Simulation summary

crystal; method; remark; energy at the permeation saddle point (free-atom limit taken as zero) [eV]; transition-state energy for passing through the sheet, relative to ½ N2 [eV]; energy relative to an adatom on the pristine sheet, at the transition state for passing through [eV]
single N atom with free-standing graphene containing a 21.8° tilt boundary of 5- and 7-membered rings; rev-vdW-DF2 on r2SCAN+rVV10 geometries; "r2SCAN+rVV10 missed the one such barrier measured; bonds of the sheet break open; partly strain, at r2SCAN+rVV10's lattice constant"; -1.53; 3.58; -0.75